Simulation summary

We ran LC-ωPBE-D3(BJ)/SMD//B3LYP-D4 on the aqueous oxidation of the Si-Si bond of Si(SiH3)2(OH)-SiH3 (a cluster model of silicon) by H2O2 with H3O⁺ (3 further explicit waters, etchant at 1 mol/L, its parts already together, an alternative to the lowest path found, multistep oxidation) (remark: this method missed its lab check) and found that its Gibbs free energy of activation ΔG‡ at 25 °C for the greatest climb from the reactants or any previously reached minimum is 139.1 kJ mol⁻¹.
We ran ωB97M-V/C-PCM//B3LYP-D4 on NH4⁺-assisted cleavage by F⁻ of the Si–N bond in a Si(CH3)(NH2)2-NHSiH3 cluster representing SiCN in water (1 M pre-complexed etchant, +3 explicit H2O, associative route) (remark: this method missed its lab check; probably overstates the barrier, as another protonated group would leave first; ωB97M-V's Si-N barriers are far below those from measured etch rates) and found that its Gibbs free energy of activation ΔG‡ at 25 °C for the greatest climb from the reactants or any previously reached minimum is 71.2 kJ mol⁻¹ and its log₁₀(k_TST/s⁻¹) per bond (25 °C, [preassociated etchant] = 1 M) is 0.3.
When the aqueous cleavage of the Si-O bond of SiH(SiH3)2-OH (a cluster model of silicon) by water (helped by H3PO4) (with 3 extra explicit water molecules and 1 M etchant, via an associative route) is calculated with PBE0-D3(BJ)/SMD//B3LYP-D4 (remark: this method missed its lab check), the Gibbs free energy of activation ΔG‡ at 25 °C for the greatest climb from the reactants or any previously reached minimum is 63.7 kJ mol⁻¹ and the log10(k_Eyring/s⁻¹) per bond at 25 °C with 1 mol/L etchant is 1.6.
We ran ωB97M-V/C-PCM//B3LYP-D4 on the aqueous cleavage of the Si-Ge bond of SiH(GeH3)(OH)-GeH3 (a cluster model of SiGe) by NH2O⁻ (3 further explicit waters, etchant at 1 mol/L, an alternative to the lowest path found, associative path) (remark: this method missed its lab check; ωB97M-V's barriers for Ge and SiGe are far above those from measured etch rates) and found that its Gibbs free energy of activation ΔG‡ at 25 °C for the greatest climb from the reactants or any previously reached minimum is 51.4 kJ mol⁻¹.
We ran PBE0-D3(BJ)/SMD//B3LYP-D4 on the aqueous oxidation of the Ge-Ge bond of GeH2(OH)-GeH3 (a cluster model of germanium) by H2O2 with HF (3 further explicit waters, etchant at 1 mol/L, its parts already together, multistep oxidation) (remark: this method missed its lab check; ωB97M-V's barriers for Ge and SiGe are far above those from measured etch rates) and found that its Gibbs free energy of activation ΔG‡ at 25 °C for the greatest climb from the reactants or any previously reached minimum is 109.6 kJ mol⁻¹ and its log₁₀(k_TST/s⁻¹) per bond (25 °C, [preassociated etchant] = 1 M) is -6.4.
When the aqueous Si(OH)2F-OSi(OH)3 + F⁻ reaction (Si–O cleavage, SiO2 cluster model) (no additional explicit waters, 1 M etchant, associative pathway) is calculated with LC-ωPBE-D3(BJ)/SMD//B3LYP-D4 (remark: this method missed its lab check; with so few waters the barrier may be far off), the Gibbs free energy of activation ΔG‡ at 25 °C for the greatest climb from the reactants or any previously reached minimum is 72.2 kJ mol⁻¹ and the log10(k_Eyring/s⁻¹) per bond at 25 °C with 1 mol/L etchant is 0.1.
We ran r2SCAN-D4/SMD//B3LYP-D4 on the aqueous cleavage of the Si-C bond of Si(OH)3-C6H5 (a cluster model of a low-k film, as made or after a plasma) by F⁻ (3 further explicit waters, etchant at 1 mol/L, associative path) (remark: this method missed its lab check) and found that its Gibbs free energy of activation ΔG‡ at 25 °C for the greatest climb from the reactants or any previously reached minimum is 119.9 kJ mol⁻¹ and its log10(k_Eyring/s⁻¹) per bond at 25 °C with 1 mol/L etchant is -8.2.
When the aqueous-phase reaction of F⁻ with SiF3-SiH2F (Si cluster model) that breaks the Si-Si bond (3 extra explicit H2O, [etchant] = 1 M, associative alternative to the lowest pathway found) is calculated with r2SCAN-D4/SMD//B3LYP-D4 (remark: this method missed its lab check; rough, as a constrained structure stands in for a saddle), the Gibbs free energy of activation ΔG‡ at 25 °C for the greatest climb from the reactants or any previously reached minimum is 72.6 kJ mol⁻¹.
When Si-Ge bond oxidation by H2O2 + HF in water (SiGe, cluster model SiH(GeH3)(OH)-GeH3) (stepwise oxidation mechanism, with 3 additional explicit waters, etchant as a preformed complex at 1 M) is calculated with PBE0-D3(BJ)/SMD//B3LYP-D4 (remark: this method missed its lab check; ωB97M-V's barriers for Ge and SiGe are far above those from measured etch rates), the Gibbs free energy of activation ΔG‡ at 25 °C for the greatest climb from the reactants or any previously reached minimum is 77.5 kJ mol⁻¹ and the log₁₀(k_TST/s⁻¹) per bond (25 °C, [preassociated etchant] = 1 M) is -0.8.
We ran r2SCAN-D4/SMD//B3LYP-D4 on the cleavage of the Si-H bond of SiH2(CH3)-H (a cluster model of hydrogen-rich SiC or SiCO) by OH⁻ in aqueous solution (with 3 extra explicit water molecules and 1 M etchant, via an associative route) (remark: this method missed its lab check) and found that its Gibbs free energy of activation ΔG‡ at 25 °C for the greatest climb from the reactants or any previously reached minimum is 61.6 kJ mol⁻¹ and its log10(k_Eyring/s⁻¹) per bond at 25 °C with 1 mol/L etchant is 2.0.
We ran ωB97M-V/C-PCM//B3LYP-D4 on H3PO4-promoted Si–N hydrolysis of the silicon nitride model cluster Si(OH)3-NHSi(NH2)3 in water (3 extra explicit H2O, [etchant] = 1 M, associative alternative to the lowest pathway found) (remark: this method missed its lab check; ωB97M-V's Si-N barriers are far below those from measured etch rates) and found that its Gibbs free energy of activation ΔG‡ at 25 °C for the greatest climb from the reactants or any previously reached minimum is 77.1 kJ mol⁻¹.
We ran ωB97M-V/SMD//B3LYP-D4 on Si(OH)3–N(CH3)SiH3 + H2O (aqueous Si–N cleavage assisted by H3PO4, SiCN cluster model) (with 3 extra explicit water molecules and 1 M etchant, via an associative route) (remark: this method missed its lab check; another of the molecules may react from a side branch more easily; ωB97M-V's Si-N barriers are far below those from measured etch rates) and found that its Gibbs free energy of activation ΔG‡ at 25 °C for the greatest climb from the reactants or any previously reached minimum is 31.6 kJ mol⁻¹, its log10(k_Eyring/s⁻¹) per bond at 25 °C with 1 mol/L etchant is 7.3 and its decimal logarithm of the second-order Eyring rate coefficient per bond in dm³ mol⁻¹ s⁻¹ at 25 °C and infinite dilution is 7.3.
We ran ωB97M-V/C-PCM//B3LYP-D4 on the aqueous oxidation of the Si-Ge bond of SiH2-Ge on an edge of a ten-atom cage cut from silicon and capped with H, as on a (100) face, with Si elsewhere (a cluster model of SiGe) by H2O2 (reactants plus 3 explicit H2O, etchant conc. 1 M, multistep oxidative route) (remark: this method missed its lab check; ωB97M-V's barriers for Ge and SiGe are far above those from measured etch rates) and found that its Gibbs free energy of activation ΔG‡ at 25 °C for the greatest climb from the reactants or any previously reached minimum is 126.3 kJ mol⁻¹ and its log10(k_Eyring/s⁻¹) per bond at 25 °C with 1 mol/L etchant is -9.3.
When acid hydrolysis of the Ge–Si bond in the SiGe cluster model Ge(SiH3)2(OH)-SiH3 by aqueous H3O⁺ (3 explicit H2O added, c(etchant) = 1 mol/L, alternative path other than the lowest found, dissociative) is calculated with LC-ωPBE-D3(BJ)/SMD//B3LYP-D4 (remark: this method missed its lab check; rough, as a constrained structure stands in for a saddle; probably too high, as the hydronium must stay beside the bond; ωB97M-V's barriers for Ge and SiGe are far above those from measured etch rates), the Gibbs free energy of activation ΔG‡ at 25 °C for the greatest climb from the reactants or any previously reached minimum is 201.3 kJ mol⁻¹.
When Ge(OH)3–OGe(OH)3 + H2O (aqueous Ge–O cleavage, GeO2 cluster model) (associative mechanism in pure water, 2 extra explicit H2O, alternative to the lowest-energy path found) is calculated with LC-ωPBE-D3(BJ)/SMD//B3LYP-D4 (remark: this method missed its lab check), the Gibbs free energy of activation ΔG‡ at 25 °C for the greatest climb from the reactants or any previously reached minimum is 63.3 kJ mol⁻¹.
When the aqueous cleavage of the Ge-Ge bond of GeH3-GeH3 (a cluster model of germanium) by NH2O⁻ (direct reaction in 1 M etchant without forming an adduct, 3 extra explicit solvent waters) is calculated with LC-ωPBE-D3(BJ)/SMD//B3LYP-D4 (remark: this method missed its lab check; ωB97M-V's barriers for Ge and SiGe are far above those from measured etch rates), the Gibbs free energy of activation ΔG‡ at 25 °C for the greatest climb from the reactants or any previously reached minimum is 126.6 kJ mol⁻¹ and the log10(k_Eyring/s⁻¹) per bond at 25 °C with 1 mol/L etchant is -9.4.
We ran ωB97M-V/SMD//B3LYP-D4 on F⁻ cleavage of Si-C in SiF3-C6H5(aq), a cluster model of a low-κ film as made or after plasma (with 3 extra explicit water molecules and 1 M etchant, via an associative route) (remark: this method missed its lab check) and found that its Gibbs free energy of activation ΔG‡ at 25 °C for the greatest climb from the reactants or any previously reached minimum is 117.5 kJ mol⁻¹, its log10(k_Eyring/s⁻¹) per bond at 25 °C with 1 mol/L etchant is -7.8 and its decimal logarithm of the second-order Eyring rate coefficient per bond in dm³ mol⁻¹ s⁻¹ at 25 °C and infinite dilution is -4.3.
When the aqueous-phase H2O2/NH3 oxidation of the Si–Si bond in a SiHF2-SiH3 cluster representing silicon (stepwise oxidation mechanism, with 3 additional explicit waters, etchant as a preformed complex at 1 M) is calculated with r2SCAN-D4/SMD//B3LYP-D4 (remark: this method missed its lab check), the Gibbs free energy of activation ΔG‡ at 25 °C for the greatest climb from the reactants or any previously reached minimum is 24.0 kJ mol⁻¹ and the log₁₀(k_TST/s⁻¹) per bond (25 °C, [preassociated etchant] = 1 M) is 8.6.
We ran ωB97M-V/C-PCM//B3LYP-D4 on Si-O bond scission in Si(CH3)2(OH)-OSi(OH)3 (low-k SiCOH cluster model) by aqueous F⁻ in the presence of NH4⁺ (1 M pre-complexed etchant, +3 explicit H2O, associative route) (remark: this method missed its lab check) and found that its Gibbs free energy of activation ΔG‡ at 25 °C for the greatest climb from the reactants or any previously reached minimum is 67.0 kJ mol⁻¹ and its log₁₀(k_TST/s⁻¹) per bond (25 °C, [preassociated etchant] = 1 M) is 1.1.
When the aqueous-phase reaction of H3PO4, aided by H3O⁺, with the silicon nitride model compound Si(NHSiH3)(OH)2-NHSiH3 to break the Si–N bond (1 M pre-complexed etchant, +3 explicit H2O, associative route) is calculated with ωB97M-V/C-PCM//B3LYP-D4 (remark: this method missed its lab check; ωB97M-V's Si-N barriers are far below those from measured etch rates), the activation free energy at 25 °C (largest rise from the reactants or any earlier minimum, on or off the pathway) is 28.7 kJ mol⁻¹ and the log₁₀(k_TST/s⁻¹) per bond (25 °C, [preassociated etchant] = 1 M) is 7.8.
When the aqueous cleavage of the Ge-Ge bond of GeH2(GeH3)-GeH3 (a cluster model of germanium) by HF2⁻ (2 further explicit waters, etchant at 1 mol/L, direct path with no adduct) is calculated with ωB97M-V/C-PCM//B3LYP-D4 (remark: this method missed its lab check; a lower path may exist; ωB97M-V's barriers for Ge and SiGe are far above those from measured etch rates), the Gibbs free energy of activation ΔG‡ at 25 °C for the greatest climb from the reactants or any previously reached minimum is 152.9 kJ mol⁻¹ and the log10(k_Eyring/s⁻¹) per bond at 25 °C with 1 mol/L etchant is -14.0.
We ran ωB97M-V/C-PCM//B3LYP-D4 on Si(OH)3–GeH3 + H2O (aqueous Si–Ge cleavage assisted by NH3, SiGe cluster model) (3 extra explicit H2O, [etchant] = 1 M, associative alternative to the lowest pathway found) (remark: this method missed its lab check; ωB97M-V's barriers for Ge and SiGe are far above those from measured etch rates) and found that its Gibbs free energy of activation ΔG‡ at 25 °C for the greatest climb from the reactants or any previously reached minimum is 66.8 kJ mol⁻¹.
We ran ωB97M-V/C-PCM//B3LYP-D4 on the aqueous cleavage of the Al-As bond of AlCl2(H2O)-AsH2 (a cluster model of AlAs) by OH⁻ (3 further explicit waters, etchant at 1 mol/L, an alternative to the lowest path found, hydrolysis) (remark: this method missed its lab check; the metal has fewer neighbors than in many solids, so may react far more easily than its film; the metal may hold too few waters; ωB97M-V's barriers on metals are below measured ones) and found that its Gibbs free energy of activation ΔG‡ at 25 °C for the greatest climb from the reactants or any previously reached minimum is 58.0 kJ mol⁻¹.
When the aqueous oxidation of the Si-Si bond of Si(OH)3-SiH2PH2 (a cluster model of phosphorus-doped silicon) by H2O2 (reactants plus 3 explicit H2O, etchant conc. 1 M, multistep oxidative route) is calculated with r2SCAN-D4/SMD//B3LYP-D4 (remark: this method missed its lab check), the Gibbs free energy of activation ΔG‡ at 25 °C for the greatest climb from the reactants or any previously reached minimum is 62.2 kJ mol⁻¹ and the log10(k_Eyring/s⁻¹) per bond at 25 °C with 1 mol/L etchant is 1.9.